Computed values

According to r2SCAN+rVV10, Sc2NiAl4Si2 (I4/mmm) has a net magnetization of 0.00 Bohr magnetons per atom.

At the the study of a defect in DD-RSH-CAM (in r2SCAN+rVV10's lattice) level, P on Se's site in Au2(SeO3)2(SeO4) (Cmc21) shows an EC − ED (DD-RSH-CAM) of 2.71 eV, an EA − E_VBM of the defect (DD-RSH-CAM) of 3.05 eV and a depth of the deepest CTL from the closest band edge (DD-RSH-CAM functional) of 1.27 eV.

At the HSE06 with independent particles, at long wavelengths level, orthorhombic bismuth metasilicate (Cmc2_1) (wavelength: 589) shows a n(0) (HSE06, IPA) of 2.07 and a Δn(ω→0) (IPA on HSE06 bands) of 0.064.

At the r²SCAN level, ZrFe3Si2 (C2/m) shows a compression modulus of 156 GPa.